| Crystal | Space group | System | Theory | Remark | Result |
|---|---|---|---|---|---|
| elementary reaction Si2Cl6* → SiCl2SiCl3* + Cl* on the Si-terminated (111) surface of C54-phase TiSi2 at a preadsorbed F coverage of 13.2 nm⁻² | - | supercell area of 1.36 nm² | harmonic transition-state theory on RPBE//rev-vdW-DF2 | the layer has a lower arrangement that the search missed; the surface itself rearranges; counts from the reactant's rearranged layer; the top may be too high, as its layer is in a higher form than the reactant's; the search may have missed a lower arrangement of the layer; may include a further rebuilding of the surface; the layer is metastable; the barrier may be too low, as DFT didn't follow the whole path; may be too fast, as any rise to the separated fragments isn't counted | log10 of the reaction probability per collision from the gas (300 °C, if the layer doesn't block it) -20.7 |
| Si(CH3)2-O Si-O bond of the ring Si(CH3)2O(SiH2O)2 (a low-k organosilicate cluster model) cleaved by H3PO4 in water | - | extra explicit H2O: 3, etchant: 1 mol/L, pathway: direct, no adduct | LC-ωPBE-D3(BJ)/SMD//B3LYP-D4 | this method missed its lab check; the change with temperature is unreliable | log10 of the Eyring rate per bond in s⁻¹ (80 °C, 1 mol/L of etchant) -2.8; log10 of the Eyring rate per bond in s⁻¹ (160 °C, 1 mol/L of etchant) -1.8 |
| HfSiO4 | I41/amd | Ti-for-Hf substitution, charge +1, spin 1/2, about C1 symmetry, nucleus: Hf with 8 O at 2.06 to 2.32 Å, 2.13 Å from the atom with the most spin | r2SCAN on HSE06 geometries | - | net spin on the atom (in its Voronoi cell) -0.012 electrons |
| sapphire (Al2O3) | - | Cd-for-Al substitution, charge 0, spin 1/2, about C1 symmetry, nucleus: O with 3 Al at 1.82 to 1.95 Å and 1 Cd at 2.23 Å, 2.67 Å from the atom with the most spin | PBEsol on HSE06 geometries | - | isotropic ¹⁷O hyperfine coupling a -3.44 MHz; axial ¹⁷O hyperfine coupling b (A∥ = a + 2b) -10.5 MHz; net spin on the atom (in its Voronoi cell) 0.065 electrons |
| Au on Si's site with added H near the interface of SiO2 on Si0.75Ge0.25(001) strained to Si | - | 3.6 Å from interface 1 on the Si0.75Ge0.25 side | DFT-r2SCAN | one site in one model; one charge is only metastable; not checked against measurements | transition level above valence band of Si0.75Ge0.25 (+1/0) -0.26 eV; transition level above valence band of Si0.75Ge0.25 (-1/-2) 0.68 eV |
| uncovered Cu(111) substrate | - | one impact of a neutral 50 eV Ar atom, snapshot at maximum force on the projectile, 55° off normal, 0 K slab, initial line of flight 1.03 and 1.82 Å from two outermost-layer Cu atoms | PBEsol on r2SCAN geometries | not checked against measurements; one trajectory, not a mean | potential energy (relative to the slab at rest and the projectile far away) 13.04 eV |
| wurtzite GaN | P63mc | Pd-for-Ga substitution, charge 0, spin 3/2, about C3v symmetry, nucleus: N with 4 Ga at 1.94 to 1.95 Å, 4.92 Å from the atom with the most spin, mean of 3 alike | DD-PBE0 on HSE06 geometries | - | isotropic ¹⁴N hyperfine coupling a 0.94 MHz; axial ¹⁴N hyperfine coupling b (A∥ = a + 2b) 0.29 MHz; quadrupole coupling eQVzz/h of ¹⁴N 0.07 MHz; net spin on the atom (in its Voronoi cell) 0.014 electrons |
| W | Im-3m | ordered alloy with Au substituting for 1 of 16 W atoms, charge-neutral W15Au cell with Pm-3m symmetry, uniaxial tensile loading along [100], all other stress components relaxed to zero | DFT-r2SCAN | not checked against measurements; the functionals may not fail in the same way; earlier instabilities weren't tested | ideal tensile strength (first peak of the true stress) 22.7 GPa; engineering tensile strain at the peak stress 16.3 %; change in the ideal tensile strength from the pure host's -29.7 % |
| reactant complex of the gas-phase protolysis Al(CH3CH(CH3)O)(CH3O)(CH3) + CH3OH → Al(CH3CH(CH3)O)(CH3O)2 + CH4 | - | S = 0 | ωB97X-D3(BJ) | - | H-C distance (bond that the reaction forms) 3.69 Å; H-C Mayer bond order (bond that the reaction forms) 0.00 |
| CHCCH(CH)O on Ir(100) | - | - | RPBE//rev-vdW-DF2 | the same calculation in rev-vdW-DF2 missed its lab check | formation energy (against CH4(g), H2O(g) and H2(g)) 5.81 eV |
| C replacing O, plus added F, near the interface of an amorphous Al2O3 layer on amorphous InGaZnO4 | - | within non-crystalline InGaZnO4, 2.8 Å from interface no. 1 | TASK | one site in one model; shallow levels aren't counted; includes a wider rearrangement of the stack | stable charge with the Fermi level at the VBM of amorphous InGaZnO4 5 e |
| SiO2 (amorphous, Si:OH = 6:1, model formula Si36O75H6) | - | one Cl2 molecule | transition-state theory on rev-vdW-DF2 on r2SCAN+rVV10 geometries | not checked against measurements; the glass is a bond-switching model; uncertain by an order of magnitude or more; a real film may be far more permeable; in some cells a lower path may be missing, or counted from a lower form of the glass | log10 of the permeability in mol/(m s Pa) (dilute gas, 200 °C, median over 5 cells) -30.4; log10 of the permeability in mol/(m s Pa) (dilute gas, 400 °C, median over 5 cells) -25.9 |
| amorphous In-Zn oxide (In:Zn = 1:2) | - | Zn atom (bonded to 4 O; 3.84 Å from the defect) at an O vacancy holding one H (charge +1; as H on metal; the missing O was bonded to 2 In and 1 Zn; nearest metals Zn at 1.8 Å, In at 2.0 Å, In at 2.3 Å, In at 3.2 Å and Zn at 3.5 Å) | LAK on r2SCAN geometries | such values missed their lab check; a learned potential made the glass | quadrupole coupling C_Q of ⁶⁷Zn 19.4 MHz |
| CH2C(O)CHCC on Al-terminated NiAl(100) | - | - | rev-vdW-DF2 | - | net Bader charge on the adsorbate -3.65 e; work function change on adsorption (one adsorbate per 1.0 nm²) -0.07 eV; highest harmonic wavenumber of the adsorbate 3083 cm-1 |
| wurtzite AlN | - | complex formed by a Li-for-Al substitution and a C-for-N substitution, charge 0, spin 1/2, about Cs symmetry, nucleus: Al with 3 N at 1.87 to 1.89 Å and 1 C at 2.21 Å, 2.21 Å from the atom with the most spin, mean of 2 alike | DFT-HSE06 | this charge is never the stable one | quadrupole coupling eQVzz/h of ²⁷Al 13.2 MHz; field-gradient asymmetry η 0.17; net spin on the atom (in its Voronoi cell) 0.052 electrons; net s spin on the atom (in its PAW sphere) 0.003 electrons; net p spin on the atom (in its PAW sphere) 0.018 electrons; net d spin on the atom (in its PAW sphere) 0.008 electrons |
| reaction EtCpH* → (EtCp)* + H* on Si-terminated NiSi2(111) precovered with 13.0 Si per nm² | - | 1.15 nm² cell, EtCpH: 1-ethylcyclopentadiene | harmonic transition-state theory on RPBE//rev-vdW-DF2 | the surface itself rearranges; the barrier may be too high, as the path starts above the reactants' lowest state | log10 of the forward rate constant in s⁻¹ (200 °C) 3.2; log10 of the forward rate constant in s⁻¹ (300 °C) 5.2; log10 of the forward rate constant in s⁻¹ (400 °C) 6.6 |
| a-InGaZnO (In:Ga:Zn = 2:1:3) | - | In atom (bonded to 5 O; to 6 O without the defect; 2.50 Å from the defect) at an O vacancy (charge +2; the missing O was bonded to 3 In and 1 Zn; nearest metals In at 2.2 Å, Zn at 2.4 Å, In at 2.4 Å, In at 2.5 Å and Zn at 2.8 Å) | DFT-r2SCAN | not checked against measurements; a learned potential made the glass; without the cell's charged background, about 0.2 eV higher per unit of positive charge; with the core hole its sign may differ | initial-state In 1s binding-energy shift (relative to its element's mean in the defect-free film) -0.09 eV; initial-state In 1s binding-energy shift (relative to the same atom without the defect) 0.32 eV |
| zincblende AlAs | - | diffusion of interstitial Si, path: the lowest for long-range travel, charge +2 | DFT-r2SCAN | not checked against measurements | migration barrier 1.26 eV; migration volume (positive if pressure raises the barrier) 7.2 Å³; slope of the migration barrier with tensile biaxial strain in the (001) plane -36 meV/%; slope of the migration barrier with tensile strain under uniaxial stress along [110] (minimum over orientations) -27 meV/%; slope of the migration barrier with tensile strain under uniaxial stress along [110] (maximum over orientations) -8 meV/% |
| CH3NCH2(ads) → CH3NCH(ads) + H(ads) on CoSi2(110) with mixed Co/Si termination | - | - | optB88-vdW//rev-vdW-DF2 | the same calculation in rev-vdW-DF2 missed its lab check | activation barrier from the adsorbed reactant 0.65 eV; energy of the transition state relative to the gas-phase reactant -1.33 eV |
| indium gallium oxide (amorphous, 1 In per 1 Ga) | - | Ga atom (bonded to 4 O; 3.81 Å from the defect) at an O vacancy (charge +2; the missing O was bonded to 3 Ga; nearest metals Ga at 2.0 Å, Ga at 2.2 Å, Ga at 2.3 Å, Ga at 3.2 Å and In at 3.5 Å) | DFT-r2SCAN | such values missed their lab check; a learned potential made the glass | quadrupole coupling C_Q of ⁷¹Ga -10.6 MHz; field-gradient asymmetry η 0.82 |
| gas-phase abstraction Rh(EtCp)(CO)2 + Cl → Rh(cyclo[C(CHCH3)CHCHCHCH])(CO)2 + HCl | - | - | ωB97X-D3(BJ) | - | C-H distance (reacting bond in the first reactant) 1.10 Å; C-H Mayer bond order (reacting bond in the first reactant) 0.94; Hirshfeld charge on the Rh in the first reactant 0.21 e; Hirshfeld charge on the C at the reaction site in the first reactant -0.07 e |
| Ga7AlAs8 | F-43m | Ba-for-Al substitution, alloy with an ordered atomic arrangement | r2SCAN with HSE06 band edges + a polaron self-interaction correction | spin-orbit coupling matters here, and is left out; may be too deep; a charge may not be stable; this method missed its lab check | transition level above valence band (0/-1) 0.80 eV; transition level below conduction band (0/-1) 0.68 eV |
| tetragonal GeO2 | - | complex formed by a vacancy on the O sublattice and an As-for-Ge substitution, charge 0, spin 1/2, about Cs symmetry, nucleus: O with 3 Ge at 1.85 to 1.94 Å, 1.94 Å from the atom with the most spin | r2SCAN on HSE06 geometries | this charge is never the stable one; in a test radical the isotropic part was over 25% off the all-electron value | isotropic ¹⁷O hyperfine coupling a -76.8 MHz; axial ¹⁷O hyperfine coupling b (A∥ = a + 2b) -10.2 MHz |
| TiSi | Pnma | Ga diffusion via vacancies, replacing silicon, paired with a silicon vacancy, with b < c < a | DFT-r2SCAN | - | Bader charge of Ga (in the lowest state) -0.99 e; magnetic moment of Ga (in the lowest state) 0 μB; relaxation volume (in the lowest state) -0.4 Å³; shortest Ga-Si distance (in the lowest state) 2.43 Å; shortest Ga-Ti distance (in the lowest state) 2.59 Å |
| (Ba, Hf) co-substituted perovskite CaTiO3 (1 Ba on Ca sites and 1 Hf on Ti sites per 8 formula units) | - | SQS, no configurational averaging, zero stress, space group: P1 | DFT-PBEsol | not checked against measurements | highest zone-center optical phonon (40-atom cell, no LO-TO splitting) 811 cm-1 |
| subsurface interstitial C under the ferromagnetic Co(0001) surface | - | 2.1 C atoms/nm², most stable site up to 2.15 Å deep | rev-vdW-DF2 | - | vibrational frequency of C in the fixed host (lowest of three modes) 609 cm⁻¹; vibrational frequency of C in the fixed host (middle of three modes) 616 cm⁻¹; vibrational frequency of C in the fixed host (highest of three modes) 617 cm⁻¹ |
| breaking of the Si-H bond of SiF3-H by HF2⁻ ions accompanied by NH4⁺ in aqueous solution | - | associative route in 1 M pre-associated etchant with 3 extra explicit solvent waters | r2SCAN-D4/SMD//B3LYP-D4 | this method missed its lab check; the change with temperature is unreliable; rough, as its top isn't a saddle | log10 of the Eyring rate per bond in s⁻¹ (80 °C, 1 mol/L of preassociated etchant) 7.2 |
| otherwise clean GaAs(111)A-2×2 | - | reaction AsH3(g) + Cl* → AsH2* + HCl(g) (exchange with a surface group; the molecule's H atom bonds to the surface group's Cl atom, and the rest of the molecule stays on the surface) at a surface Ga atom, a neighbouring As bears H, 1.66 nm² cell | r2SCAN+rVV10 | not checked against measurements | adsorption energy before reaction (negative if bound) -0.57 eV; reaction energy (from the separated reactants to the separated products) 0.98 eV; reaction energy (from the separated reactants to the adsorbed products, before desorption) 0.52 eV; desorption energy of the gaseous product 0.46 eV |
| Si(111), with one H on each top Si atom | - | surface Si atom (bonded to 3 Si, and to C of the adsorbate; level with the adsorbate-free surface's top heavy atom) beside reacted CH2 (turned into CH3 (with H from the slab, on Si)), coverage 0.87 per nm² | r2SCAN+rVV10 | other products may be lower | bond length Si-Si 2.35 Å; bond length Si-C (to the adsorbate) 1.89 Å |
| HfZrO4 | Pc | complex formed by a Ta-for-Hf substitution and a Mg-for-Hf substitution, polar orthorhombic phase, Hf and Zr in alternate (001) planes, charge 0, spin 1/2, about C1 symmetry, nucleus: O with 2 Zr at 2.05 to 2.13 Å and 1 Hf at 2.15 Å, 2.8 Å from the atom with the most spin | r2SCAN on HSE06 geometries | in a test radical the isotropic part was over 25% off the all-electron value | isotropic ¹⁷O hyperfine coupling a -5.96 MHz; axial ¹⁷O hyperfine coupling b (A∥ = a + 2b) -4.57 MHz |
| indium gallium oxide (amorphous, 2 In per 1 Ga) | - | In atom (neighbours O at 2.11, 2.14, 2.22, 2.25, 2.28 and 2.29 Å; nearest metal Ga at 3.14 Å; 2.23 Å from the defect) at an O vacancy (charge +2; the missing O was bonded to 2 In and 1 Ga; nearest metals In at 2.2 Å, In at 2.2 Å, Ga at 2.9 Å, In at 3.1 Å and Ga at 3.2 Å) | HSE06 ΔSCF on r2SCAN geometries | not checked against measurements; a learned potential made the glass; without the cell's charged background, about 0.2 eV higher per unit of positive charge | core-level In 3d binding-energy shift (relative to its element's mean in the defect-free film) 0.23 eV |
| vapor-phase ligand metathesis of RuOF4 with TiCl4 giving RuOClF3 and TiCl3F | - | - | PW6B95-D3(BJ)//ωB97X-D3(BJ) | not checked against measurements | reaction enthalpy at 298 K -64.0 kJ/mol |